DFT results

When SrAg3 (space group #221) is calculated with DFT (PBEsol) (remark: doubtful: the cell and its end members may not have kept one structure), the alloy formation energy referenced to the Fm-3m phases of strontium and silver is 23.28 meV atom⁻¹.